DFT results

| crystal | case | functional | remark | result |
|---|---|---|---|---|
| interstitial F at the metastable form of the coincidence interface of RuAl(110) with O-terminated α-quartz SiO2(0001) | one solute per 1.26 nm² of interface, lattice-matched at 10:6 surface cells with a 0° twist, mismatch strain of 1.1% and -1% taken up by SiO₂ | RPBE | not checked against measurements; an idealized interface, with no sites tried inside the SiO2; the partner has distorted; the clean interface may be only metastable; the host has moments that may be an artifact; the interface was relaxed in a higher electronic state | ΔE_seg for the preferred segregation site, vs an interstitial site in bulk RuAl (<0 = bound) -5.07 eV |
| amorphous InGaZnO₄ | O atom (bonded to 2 Ga and 2 Zn; 2.83 Å from the defect) at interstitial H (charge -1; as H on metal; nearest metals Zn at 1.7 Å, Ga at 1.8 Å, Zn at 2.7 Å, Ga at 2.9 Å and Zn at 3.0 Å) | HSE06 on r2SCAN geometries | such values missed their lab check; a learned potential made the glass; usually not the lowest form at this charge | ¹⁷O quadrupolar coupling constant C_Q 4.41 MHz |
| single Al atom on free-standing ML h-BN with an N-rich 5-7 tilt grain boundary (N-N bonds, misorientation 21.8°) | - | HSE06+rVV10 on r2SCAN+rVV10 geometries | not checked against measurements; the highest hop lies on one face, not in the crossing | trans-sheet penetration energy barrier measured from the deepest adsorption or binding site 2.46 eV |
| α-cristobalite SiO₂(101) surface with 4.9 single silanol groups per nm² | Si atom (in Cl2Si; bonded to 2 Cl, and to O of the surface) of the adsorbed product of the step O-Si(nPr)Cl2* + H → O-SiCl2* + C3H8 (earlier: Si(nPr)Cl3 binds at O-H and loses Cl as HCl), adsorbate coverage of 0.61 per nm² | r2SCAN ΔSCF on r2SCAN+rVV10 geometries | its lab check passed, but had no case like this; the product may have lower forms | binding energy Eb of the silicon 2p3/2 level with respect to the vacuum level of the surface without adsorbates (calibrated to one measured line) 108.88 eV; Si 2p3/2 chemical shift referenced to the substrate's own Si 2p3/2 line 0.24 eV; ΔBE_initial(Si 2p3/2) vs. substrate peak 0.59 eV; final-state term of ΔEB(Si 2p3/2) relative to the substrate peak -0.35 eV |
| pristine Ru(0001) | reaction Hf(NMe2)4 → Hf(NMe2)3* + NMe2* (Hf(NMe2)4 = tetrakis(dimethylamido)hafnium) at a full inhibitor layer of benzotriazole (bound by benzotriazole → C6H5N3*; 1.9 per nm²), 1.57 nm² of surface per supercell | optB88-vdW//r2SCAN+rVV10 | not checked against measurements; an unconfirmed saddle | apparent activation energy relative to the separated reactants -0.76 eV; activation barrier relative to the adsorbed state 0.53 eV; shift of the transition-state energy by the inhibitor, inhibited less uninhibited surface, each at its best site 1.80 eV |
| gaseous SbCl2Br | name: bromodichloroantimony | CCSD(T)//ωB97X-D3(BJ) | not checked against measurements | vertical IE 10.33 eV; adiabatic IE 10.07 eV; E(neutral) − E(anion) with both at the neutral equilibrium geometry 0.48 eV; EA (adiabatic) 1.88 eV; anion vertical electron detachment energy (VEDE) 3.61 eV |
| amorphous In-Ga-Zn oxide (In:Ga:Zn = 3:1:1) | In atom (bonded to 6 O; 3.72 Å from the defect) at an O vacancy (charge 0; the missing O was bonded to 3 In; nearest metals In at 1.7 Å, In at 1.8 Å, In at 2.2 Å, In at 3.2 Å and Ga at 3.6 Å) | LAK on r2SCAN geometries | such values missed their lab check, which had only other elements; a learned potential made the glass | nuclear quadrupole interaction constant C_Q(¹¹⁵In) -275 MHz |
| bare AlN(10-10) | surface Al atom (bonded to 3 N, and to Cl of the adsorbate; level with the adsorbate-free surface's top heavy atom; one of 2 alike) beside intact adsorbed AlCl3, coverage 1.08 per nm² | PBEsol ΔSCF on r2SCAN+rVV10 geometries | its lab check passed, but had no case like this; at best metastable, as a reacted form is lower | Al 2p3/2 chemical shift referenced to the substrate's own Al 2p3/2 line 0.47 eV |
| InP:Te (F-43m, N_Te = 3.1×10²⁰ cm⁻³, 1.56% of P sites) | neutral dopants in a periodic supercell, lattice constants fixed at the undoped r2SCAN+rVV10 values, without SOC | TASK on r2SCAN geometries | the same calculation in HSE06 missed its lab check; the sampled k-points may miss some valleys | Fermi level with the valence band maximum set to zero 2.448 eV; increase in the optical gap ΔEg,opt 0.705 eV; m*_opt (electrons) 0.267 mₑ; bare plasma frequency ωp 1.26 eV |
| gaseous P(NCO)3 | name: tris(isocyanato)phosphine | ωB97M-V without VV10//ωB97X-D3(BJ) | not checked against measurements | mean static electronic polarizability ⟨α⟩ 13.7 Å³ |
| a 3-atom Cu cluster on Si(100)-(2×1), with one Cl on each dimer atom | unreacted with the surface | PBEsol | the same calculation in r2SCAN+rVV10 missed its lab check; an atom lies within the surface; rests on an intact structure that is metastable against reacting with the surface; the flat form isn't level | energy of the heaped or upright form less the flat-lying form 0.27 eV |
| amorphous In-Ga-Zn oxide (In:Ga:Zn = 3:1:2) | Zn atom (neighbours O at 1.93, 1.99, 2.09 and 2.11 Å; nearest metal In at 3.00 Å), defect-free, quenched sample 7 | LAK ΔSCF on r2SCAN geometries | not checked against measurements; a learned potential made the glass | Zn 2p BE shift vs. mean Zn BE of the defect-free film -0.01 eV |